When SrPdP (strontium palladium phosphide) (space group I41md) is calculated with GGA-PBEsol, the bulk modulus K is 86 GPa. When HgZnSTe (space group I212121) is calculated with DFT-LDA, the bulk modulus K is 61 GPa. When CdZn3O4 (cadmium zinc oxide) (space group Amm2) is calculated with SevenNet-0 (machine-learned potential), the bulk modulus K is 112 GPa. When intermetallic Ta2TiMo9 (space group Immm) is calculated with PET-OMat-S (machine-learned potential), the bulk modulus K is 229 GPa. We ran r²SCAN on intermetallic PtAl4 (space group I4/mmm) and found that its bulk modulus K is 121 GPa. When MgAg2PbSe4 (magnesium silver lead selenide) (space group I-42m) is calculated with GGA-PBEsol, the bulk modulus K is 50 GPa. When NbW3Se7Te (space group P3m1) is calculated with rVV10, the bulk modulus K is 49 GPa. When intermetallic LiMgBi (space group R-3m) is calculated with r²SCAN, the bulk modulus K is 32 GPa.